At the RPBE//rev-vdW-DF2 level, MoO(OH)I2 on the (110) surface of molybdenum (remark: the same calculation in rev-vdW-DF2 missed its lab check) shows a formation energy (against Mo(s), HI(g), H2O(g) and H2(g)) of -4.36 eV.

According to LAK on r2SCAN geometries, a Zn atom (bonded to 4 O at 1.92 to 2.09 Å) in low-density amorphous InGaZnO4 (5.24 g/cm³) (defect-free quenched configuration #4) (remark: such values missed their lab check; a learned potential made the glass) has a quadrupole coupling C_Q of ⁶⁷Zn of 19.3 MHz.

According to DD-PBE0 on HSE06 geometries, interstitial H next to interstitial H in HfSiO4 (space group I41/amd) (charge -1, spin 1/2, about C2 symmetry, nucleus: O with 1 Si at 1.64 Å and 2 Hf at 2.12 to 2.31 Å, 1.98 Å from the atom with the most spin, mean of 2 alike) (remark: this charge is never the stable one; the sign means little, as η is near 1) has a quadrupole coupling eQVzz/h of ¹⁷O of -2.89 MHz.

At the hybrid DFT (HSE06) level, F on O's site in amorphous In-Ga-Zn oxide (In:Ga:Zn = 10:1:1) (mean over 3 sites with 4 In around the replaced O) (remark: a learned potential made the glass; not checked against measurements) shows a reaction energy of filling the O vacancy (negative if favourable) (from ½F2, charge +2 when empty and +1 when filled, Fermi level at the conduction band minimum) of -4.48 eV.

According to r2SCAN ΔSCF, an In atom (neighbours O at 2.06, 2.15, 2.18, 2.20 and 2.23 Å; nearest metal Zn at 2.95 Å; 3.83 Å from the defect) at interstitial H (charge +1; as a hydroxyl; nearest metals Zn at 2.3 Å, In at 2.6 Å, In at 2.7 Å, In at 2.8 Å and In at 2.9 Å) in amorphous InGaZnO_x (In/Ga/Zn molar ratio 5/1/3) (remark: not checked against measurements; a learned potential made the glass; without the cell's charged background, about 0.2 eV higher per unit of positive charge) has a core-level In 3d binding-energy shift (relative to its element's mean in the defect-free film) of -0.13 eV.

According to HSE06 on r2SCAN+rVV10 geometries, W-substituted orthorhombic Pca2_1 Hf0.5Zr0.5O2 (W on 12.5% of cation sites) compensated by vacancies on 6.25% of cation sites (zero stress, single Zr14Hf12W4O64 SQS, lowest-energy unconstrained switching path found, 32 f.u. reversed) (remark: not checked against measurements; the polar phase is strongly distorted) has a switching barrier of 57.6 meV per formula unit.

According to ωB97M-V//r2SCAN+rVV10, Ta(NMe2)5 adsorbed on fluorinated monoclinic HfO2(-111), with 18.3 F per nm² (coverage 0.76 per nm², intact) (remark: not checked against measurements; the surface is metastable, as it has a lower form; a bond of the surface opens) has an adsorption energy (negative if bound) of -2.00 eV.

According to PBE0-D3(BJ)//ωB97X-D3(BJ), dissociative electron attachment to gas-phase RuI2(CO)4 yielding I⁻ and RuI(CO)4 (remark: not checked against measurements) has a thermochemical threshold energy at 0 K of -0.82 eV.